Q: What does r²SCAN give for Ag4AuGa (Amm2)?
A: The ⟨V<sub>Bader</sub>⟩(Ag) is 16.9 Å³, the ⟨V<sub>Bader</sub>⟩(Au) is 19.5 Å³ and the ⟨V<sub>Bader</sub>⟩(Ga) is 15.7 Å³.

Q: What does r²SCAN give for Sc8P3Se4S (R-3m)?
A: The heat of formation is -1.89 eV atom⁻¹.